crystal	space group	system	method	remark	result
ordered AlP₀.₄Sb₀.₆	Imm2	-	GGA-PBEsol	-	formation energy -0.25 eV per atom
C₃H₆Cl₆Si₃	P1̄	-	r2SCAN+D3(BJ)	without LO-TO splitting	highest zone-center phonon 3104 cm⁻¹
NaSc₂SbO₆	R3	-	LDA	-	electron effective mass 0.67 electron masses
CuFe₂IO₆	R3	-	HSE	not the ground state	largest spin moment on one atom 4.178 μB
C14H20MnN2S10	P-1	-	LDA+U	-	hole mass (harmonic mean over directions) 1.537 m_e; largest spin moment on one atom 4.389 μB
WFe₃Si₂	P4/mmm	P = 3 GPa	r²SCAN	-	density of states within about 0.2 eV of the Fermi level 0.396 states/eV per atom
CsCl-type LaSb	Pm3̄m	-	vdW-DF	-	density of states within about 0.2 eV of the Fermi level 0.766 states/eV per atom; mean Fermi velocity 3.331 10⁵ m/s
Ga2B3NAs4	R3m	on the lattice of Ga2B3NP4	r²SCAN	-	mean distance to the nearest neighbour 1.969 Å; mean distance from the As site to its first shell of neighbours 2.106 Å
MnNi₆In	P4/mmm	-	PBEsol+DMFT	-	largest lasting moment of a d shell in the paramagnet 3.407 μB; largest instantaneous moment of a d shell 3.601 μB
FeCu₉Zn₂	P4/mmm	-	r²SCAN	-	density of states within about 0.4 eV of the Fermi level 0.438 states/eV per atom; spin polarisation near the Fermi level -29.73 %; largest spin moment on one atom 3.101 μB
ZnRhF₆	R3̄	-	GGA-PBEsol	-	magnetic moment 0.12 μB per atom
Cs₄IrS₄	C2/m	ε_[100] = +1.5%, uniaxial	revPBE0	not the ground state	magnetic moment 0.33 μB per atom
RbScS₂	P6₃/mmc	cell parameters taken from CsScS₂	HSE	-	calculated band gap 2.81 eV
CsTaAs₂O₈	C2/m	+1% biaxial strain in (010), no Poisson relaxation	LC-ωPBE	-	calculated smallest direct gap 10.86 eV
SbCl₅	P2₁/c	-	HSE06+D3	-	calculated smallest direct gap 3.165 eV; hole mass (harmonic mean over directions) 2.852 m_e
CuAlSTe	I2₁2₁2₁	-	r²SCAN	-	electron effective mass 0.25 electron masses